At the PBE+U level, NiCo2O4 (Imma) shows an E_form of -1.27 eV/atom. At the DFT-PBEsol level, thenardite (Na2SO4) (Fddd) (remark: doubtful: it includes the strain energy of another functional's geometry) shows an E_form of -1.88 eV/atom. Measurements on it find a formation enthalpy of -1384.5 kJ/mol (298 K). According to DFT-PBE, Sr2ZrTiO6 (P4mm) has an E_form of -3.18 eV/atom. At the PET-MAD-S 1.6 (machine-learned potential) level, AgCuPdIn (F-43m) shows an E_form of -0.17 eV/atom. At the DFT-PBE level, Lu2GaAlO6 (R3) shows an E_form of -2.87 eV/atom. According to DFT-PBEsol, HfNbN2 (P-6m2) has an E_form of -1.57 eV/atom. At the DFT-PBEsol level, KYTi2O6 (Amm2) shows an E_form of -3.12 eV/atom. According to PBEsol+SOC, SnGe3 (P-4m2) has an E_form of 0.04 eV/atom.